We ran transition-state theory on rev-vdW-DF2//r²SCAN+rVV10 on the reaction [C6H6N]* + Hf(NO3)4 → NO3* + [C6H6N]Hf(NO3)3 at a full inhibitor layer of aniline (bound by aniline + OH* → C6H6N* + H2O; 4.2 per nm²), less one molecule per cell, on amorphous HfO2 surface with an OH density of 6.7 nm⁻² (10 Pa gas pressure, 1.19 nm² cell) (remark: not checked against measurements; from a constrained structure, not a true saddle; one patch of a glass that a learned potential made; with estimated vibrations) and found that its decadic logarithm of the rate coefficient in s⁻¹ for reaction out of the adsorbed state at 250 °C is 0.3.

We ran transition-state theory on rev-vdW-DF2//r²SCAN+rVV10 on the reaction O-H* + SiH2I2 → O-SiHI2* + H2 at a full inhibitor layer of (dimethylamino)trimethylsilane (bound by SiMe3(NMe2) + H* → SiC3H9* + C2H7N; 2.8 per nm²), less one molecule per cell, on amorphous SiO2 surface with an OH density of 4.1 nm⁻² (10 Pa gas pressure, 1.45 nm² cell) (remark: not checked against measurements; a higher saddle may lie on the way; an unconfirmed saddle; one patch of a glass that a learned potential made; the slab has a lower form; with estimated vibrations) and found that its decadic logarithm of the rate coefficient in s⁻¹ for reaction out of the adsorbed state at 400 °C is -1.3.

When the reaction O-[C10H23Si]* + MoO2Cl2 → O-MoOCl2(O[C10H23Si])* at a full inhibitor layer of (dimethylamino)dimethyl(octyl)silane (bound by SiMe2(nOct)(NMe2) + H* → SiC10H23* + C2H7N; 2.7 per nm²), less one molecule per cell, on amorphous Al2O3 surface with an OH density of 7.2 nm⁻² (10 Pa gas pressure, 1.11 nm² cell) is calculated with transition-state theory on optB88-vdW//r²SCAN+rVV10 (remark: not checked against measurements; one patch of a glass that a learned potential made; the slab has a lower form; with estimated vibrations), the decadic logarithm of the rate coefficient in s⁻¹ for reaction out of the adsorbed state at 400 °C is 2.7.

When the reaction HfCp2Me2 → C12H15Hf* + H* (by C-H scission; HfCp2Me2 = bis(cyclopentadienyl)dimethylhafnium) at a full inhibitor layer of acetylacetone (enol) (bound by Hacac → C5H7O2* + ½ H2; 2.5 per nm²) on clean Ru(0001) (10 Pa gas pressure, 1.57 nm² cell) is calculated with transition-state theory on rev-vdW-DF2//r²SCAN+rVV10 (remark: not checked against measurements; the inhibitors move aside, over an unknown barrier; with estimated vibrations), the decadic logarithm of the rate coefficient in s⁻¹ for reaction out of the adsorbed state at 250 °C is -2.6.

We ran transition-state theory on optB88-vdW//r²SCAN+rVV10 on the reaction [C6H12BO2]* + Hf(NMe2)4 → NMe2* + [C6H12BO2]Hf(NMe2)3* (Hf(NMe2)4 = tetrakis(dimethylamido)hafnium) at a full inhibitor layer of pinacolborane (bound by HBpin → BC6H12O2* + ½ H2; 2.7 per nm²) on clean W(110) (10 Pa gas pressure, 1.48 nm² cell) (remark: not checked against measurements; from a constrained structure, not a true saddle; with estimated vibrations) and found that its decadic logarithm of the rate coefficient in s⁻¹ for reaction out of the adsorbed state at 250 °C is -38.1.

When the reaction Mo(CO)6 → Mo(CO)5* + CO* at a full inhibitor layer of pyrrole (bound by pyrrole → C4H4N* + ½ H2; 3.9 per nm²) on bare TiN(100) (1.78 nm² cell, gas at 10 Pa) is calculated with transition-state theory on optB88-vdW//r²SCAN+rVV10 (remark: not checked against measurements; from a constrained structure, not a true saddle; the inhibitors move aside, over an unknown barrier; with estimated vibrations), the decadic logarithm of the rate coefficient in s⁻¹ for reaction out of the adsorbed state at 250 °C is -8.9.

When the reaction Hf(OiPr)4 → Hf(OiPr)3* + OiPr* (Hf(OiPr)4 = tetraisopropoxohafnium) at a full inhibitor layer of acetic acid (bound by AcOH → C2H3O2* + ½ H2; 6.7 per nm²) on clean Cu(111) (10 Pa gas pressure, 1.48 nm² cell) is calculated with transition-state theory on optB88-vdW//r²SCAN+rVV10 (remark: not checked against measurements; a higher saddle may lie on the way; a surface atom is drawn up, over an unknown barrier; from a constrained structure, not a true saddle; the inhibitors move aside, over an unknown barrier; with estimated vibrations), the decadic logarithm of the rate coefficient in s⁻¹ for reaction out of the adsorbed state at 250 °C is -9.7.

We ran transition-state theory on rev-vdW-DF2//r²SCAN+rVV10 on the reaction Ru(tmm)(CO)3 → Ru(tmm)(CO)2* + CO (Ru(tmm)(CO)3 = tricarbonyl(trimethylenemethane)ruthenium) at a full inhibitor layer of (dimethylamino)trimethylsilane (bound by SiMe3(NMe2) + H* → SiC3H9* + C2H7N; 3.3 per nm²) on Si0.5Ge0.5(100) with Si–Ge dimers each carrying OH on the Si and H on the Ge, the OH alternating sides along the row (10 Pa gas pressure, 1.22 nm² cell) (remark: not checked against measurements; from a constrained structure, not a true saddle; one random arrangement of the alloy; with estimated vibrations) and found that its decadic logarithm of the rate coefficient in s⁻¹ for reaction out of the adsorbed state at 250 °C is -48.3.